DFT results

Task: estimate the LDA result for the Cd-Co-Ni-In compound CdCoNiIn (space group F-43m) (remark: not the ground state).
Answer: density of states within about 0.4 eV of the Fermi level 0.717 states/eV per atom, spin polarisation near the Fermi level -6.09 % and largest spin moment on one atom 0.210 μB

Q: What does HSE06 give for sodium calcium chloride (NaCaCl3) (space group R3c)?
A: The energy of formation is -2.30 eV per atom.

Q: What does HSE06 give for yttrium titanium oxide (Y3TiO) (space group Pm-3m)?
A: The calculated band gap is 0.00 eV.

Q: What does PBEsol give for BaBiN3 (space group Pm-3m)?
A: The density of states within about 0.4 eV of the Fermi level is 1.011 states/eV per atom.

Task: estimate the PBEsol result for MoWBC2 (space group Imm2) (1 + 1 superlattice).
Answer: volume 9.2 Å³ per atom

Q: What does HSE06 give for the Hf-Sc-Au compound HfSc2Au (space group P4/mmm)?
A: The calculated band gap is 0.00 eV.

Q: What does r²SCAN+D3(BJ) give for CuFS (space group C2/m)?
A: The density of states within about 0.4 eV of the Fermi level is 0.495 states/eV per atom.

Q: What does HSE12+SOC give for hafnium silver mercury nitride (Hf4AgHgN2) (space group P-6m2) (periodic 1/1 multilayer)?
A: The density of states within about 0.4 eV of the Fermi level is 0.269 states/eV per atom.

Q: What does r2SCAN give for FrKAgAuTe2 (space group P3m1) (1 + 1 superlattice)?
A: The volume is 35.0 Å³ per atom.

Task: estimate the r2SCAN result for the Lu-Ir-Al compound LuIrAl2 (space group Cmcm).
Answer: energy of formation -0.94 eV per atom

Q: What does SCAN+rVV10 give for a sheet of PbAt2 (two layers, parallel, At over a deeper At)?
A: The binding energy of the two layers is 0.188 J/m².

Task: estimate the HSE06 result for Co2NbTa2Ti2W (space group P-4m2) (periodic 2/2 multilayer).
Answer: density of states within about 0.4 eV of the Fermi level 0.461 states/eV per atom

Task: estimate the r2SCAN result for aluminum gallium telluride (AlGaTe2) (space group P4/mmm) (periodic 3/3 multilayer).
Answer: density 5.798 g/cm³, mean distance to the nearest neighbour 2.848 Å, lattice constant a 4.149 Å, lattice constant c 17.56 Å, mean distance from Ga to its 6 nearest neighbours 2.956 Å and mean distance from Al to its 6 nearest neighbours 2.911 Å

Task: estimate the HSE06 result for Ge3SiW2 (space group Amm2).
Answer: density of states within about 0.4 eV of the Fermi level 0.123 states/eV per atom, shear modulus (Hill average) 179.1 GPa, Young's modulus (Hill average) 418.2 GPa, Poisson's ratio (Hill average) 0.167, longitudinal speed of sound in a polycrystal 6.196 km/s and transverse speed of sound in a polycrystal 3.916 km/s

Task: estimate the HSE06 result for AsLu2N (space group R-3m).
Answer: calculated band gap 0.00 eV

Q: What does LDA give for the Zr-Pd-Zn-Ga compound Zr2Pd4ZnGa (space group P-6m2) (periodic 2/2 multilayer)?
A: The density of states within about 0.4 eV of the Fermi level is 0.574 states/eV per atom.